Calculated properties

rock-salt ScSe, (001) biaxial strain, ε = +2% / HSE12s / density of states within about 0.2 eV of the Fermi level: 0.507 states/eV per atom / mean Fermi velocity: 7.974 10⁵ m/s / energy relative to the unstrained cell: 11.48 meV/atom / mean in-plane stress, positive in tension: 4.218 GPa
IrTi (space group Cmmm, no. 65) / vdW-DF-C09 / density of states within about 0.2 eV of the Fermi level: 0.768 states/eV per atom / mean Fermi velocity: 3.709 10⁵ m/s / shear modulus (Hill average): 81.84 GPa / Young's modulus (Hill average): 221.5 GPa / Poisson's ratio (Hill average): 0.353 / longitudinal speed of sound in a polycrystal: 5.151 km/s
alpha-IrV (space group Cmmm, no. 65) / DFT (r2SCAN) / density of states within about 0.2 eV of the Fermi level: 0.504 states/eV per atom / mean Fermi velocity: 3.122 10⁵ m/s
Cu$_3$SrZn$_2$ (space group P6/mmm, no. 191) / optB88-vdW / density of states within about 0.2 eV of the Fermi level: 0.339 states/eV per atom
Ga4PSb3 (space group Cm), -1.6% biaxial strain in the (001) plane / r2SCAN+SOC / density of states within about 0.2 eV of the Fermi level: 0.017 states/eV per atom
GaNb (space group Cmcm, no. 63) / PBEsol+SOC / density of states within about 0.2 eV of the Fermi level: 0.270 states/eV per atom
DyCoSi3 (space group I4mm) / DFT (PBEsol) / density of states within about 0.2 eV of the Fermi level: 1.630 states/eV per atom / spin polarisation near the Fermi level: -83.63 % / largest spin moment on one atom: 4.687 μB
Cu2ZnGeSe3Te (space group Cm) / DFT (PBEsol) / density of states within about 0.2 eV of the Fermi level: 0.072 states/eV per atom
As$_2$Sc$_3$Zr (space group P$\bar{4}$m2, no. 115), in the unit cell of Sc$_3$ZrSb$_2$ / DFT (r2SCAN) / density of states within about 0.2 eV of the Fermi level: 0.761 states/eV per atom / Drude plasma energy (mean over directions): 2.638 eV / Drude plasma energy (in the basal plane): 3.045 eV / Drude plasma energy (along c): 1.526 eV / resistivity times mean free path, ρλ (mean over directions): 21.75 10⁻¹⁶ Ω m² / resistivity times mean free path, ρλ (in the basal plane): 16.57 10⁻¹⁶ Ω m²
RbNaCdF6 (space group P312), +3% shear strain between [11-20] and [0001] / r2SCAN+D3(BJ) / density of states within about 0.2 eV of the Fermi level: 1.217 states/eV per atom
Sr2Li2CoO2S2 (space group I4/mmm), +0.75% uniaxial strain along [001] / DFT (r2SCAN) / density of states within about 0.2 eV of the Fermi level: 0.223 states/eV per atom / spin polarisation near the Fermi level: -75.82 % / largest spin moment on one atom: 2.202 μB / energy relative to the unstrained cell: 0.143 meV/atom / uniaxial stress, positive in tension: 0.609 GPa
Cd$_2$SeSn$_2$Te$_3$ (space group R3m, no. 160) / r2SCAN+rVV10 / density of states within about 0.2 eV of the Fermi level: 0.181 states/eV per atom
TaGa2Al (space group I4/mmm) / TM / density of states within about 0.2 eV of the Fermi level: 0.177 states/eV per atom / mean Fermi velocity: 3.338 10⁵ m/s
Nb2GaC MAX phase (space group P63/mmc), +0.75% biaxial strain in the (0001) plane / r2SCAN+D3(BJ)-ATM+SOC / density of states within about 0.2 eV of the Fermi level: 0.428 states/eV per atom / energy relative to the unstrained cell: 1.491 meV/atom / mean in-plane stress, positive in tension: 2.079 GPa
Rb2KPdCl5F (space group Cm) / hybrid DFT (HSE06) (remark: doubtful: the average over energy may be far from the value at the Fermi level itself, and can even change the other way) / density of states within about 0.2 eV of the Fermi level: 0.511 states/eV per atom
Sr2Ir2GaGe (space group P4mm) / PBEsol+SOC / density of states within about 0.2 eV of the Fermi level: 0.517 states/eV per atom